Simulation summary

HSE run on Ta2Si (ditantalum silicide) [I4/mcm], Au dopant on a Si site (Au_Si), 1 in 8 finished: electronic DOS in a window of about ±0.4 eV centered on the Fermi energy = 0.452 states/eV per atom
HSE run on Ni3Al (trinickel aluminide) [Pmmn] finished: calculated band gap E_g = 0.00 eV [observed: Ni3Al (phase not stated): band gap = 0 eV (metallic, no gap)]
LDA run on CuInGa3 intermetallic [P2_1/m] (remark: doubtful: it includes the strain energy of another functional's geometry) finished: formation energy = 0.01 eV/atom
SOGGA run on V2MoSi [P42/mmc], Cr substituting for V, 1 in 16 (remark: doubtful: it includes the strain energy of another functional's geometry) finished: energy of substitution = 0.21 eV
mBEEF run on FePt4Ni4 intermetallic [I4/mmm], (100) slab, 7.8 Å film finished: total magnetic moment per atom = 0.90 μB/atom
GGA-PBEsol run on SrHfO3 [Cmcm], Ag substituting for Sr (4-fold site), 1 in 8 finished: calculated width of the largest electronic gap close to E_F = 3.708 eV, calculated ε(lowest unoccupied) − ε(highest occupied) = 0.218 eV [observed: undoped SrHfO3 (cubic perovskite, Pm-3m): band gap = 6.1 eV]
r²SCAN+D3(BJ) run on NdTe3 (neodymium tritelluride) [Cmcm], two-dimensional structure, 1 layer finished: calculated band gap E_g = 0.00 eV
HSE run on Sc4InGaN2 [P-6m2], neutral N interstitial, 32-atom cell finished: electronic DOS in a window of about ±0.4 eV centered on the Fermi energy = 0.353 states/eV per atom
AM05 run on WPd7 intermetallic [I4/mmm], Cu dopant on a Pd site (Cu_Pd) (next to 8 Pd and 4 W), 3.57% Cu finished: electronic DOS in a window of about ±0.4 eV centered on the Fermi energy = 0.869 states/eV per atom
HSE run on magnesium molybdenum nitride (Mg3MoN4) [C2/m] finished: unit-cell parameter a = 9.154 Å, b lattice parameter = 7.104 Å, cell length c = 5.992 Å, D_calc = 3.834 g/cm3, avg. NN distance r_NN = 1.937 Å, angle between the a and c axes of the conventional cell = 90.70 deg
r²SCAN run on ordered In0.75Al0.25As [Cm], neutral In-site vacancy (V_In) (site 2 of 6), 48-atom cell finished: calculated width of the largest electronic gap close to E_F = 0.233 eV
LDA run on tin mercury sulfide (SnHgS2) [P-1], (001) slab, 9.2 Å film finished: ionisation energy = 6.34 eV
LDA run on Ni2Ge [P-62m], As substituting for Ge (site 1 of 2), 1 in 9 finished: electronic DOS in a window of about ±0.4 eV centered on the Fermi energy = 0.391 states/eV per atom
HSE06@PBE run on ordered GaSe0.5S0.5 [R3m] finished: calculated band gap E_g = 2.07 eV
HISS run on MnGa2O4 (manganese gallate) [C2/m] (remark: not the ground state) finished: calculated band gap E_g = 3.83 eV
DD-RSH-CAM run on sodium lithium barium hydride (NaLiBa2H6) [P4/mmm], neutral Ba-on-Li antisite defect (Ba_Li), 40-atom cell finished: calculated width of the largest electronic gap close to E_F = 2.520 eV, calculated ε(lowest unoccupied) − ε(highest occupied) = 0.838 eV, total magnetization of the cell = 1 μ_B, largest on-site spin moment = 0.066 μ_B
r²SCAN run on cadmium tin selenide (Cd5Sn3Se8) [R-3m], neutral Sn-site vacancy (V_Sn), 32-atom cell, from the pure elements finished: E_form = 0.67 eV
rev-vdW-DF2 run on Te4O9 [R-3], Br substituting for Te (6-fold site), 1 in 8 finished: total magnetization of the cell = 0.991 μ_B, largest on-site spin moment = 0.135 μ_B
SevenNet-l3i5 (machine-learned potential) run on CoCu2Al8 intermetallic [C2/m] finished: wavenumber of the lowest-lying optical phonon at the Brillouin zone centre (negative if imaginary) = 80.57 cm-1
HISS run on Sb2SSeTe [C2/m], two-dimensional structure, 2 layers finished: conduction band minimum below the vacuum level = 4.61 eV
HSEsol run on Sn2SSe3 [Pmn21], sheet, 1 layer (remark: doubtful) finished: ionisation energy = 6.63 eV
r²SCAN run on Co4Pd intermetallic [R-3m] finished: polycrystalline transverse sound velocity = 3.098 km s⁻¹, Θ_D (elastic) = 452.9 K
LDA run on cesium vanadium sulfide (CsVS3) [P-1], (110) slab, 9.9 Å film finished: total magnetic moment per atom = 0.04 μB/atom
LDA run on Fe2Co2Ge [R-3m], (0001) surface, 12.4 Å film (remark: doubtful: it includes the strain energy of another functional's geometry) finished: surface energy per unit area = 2.64 J m⁻²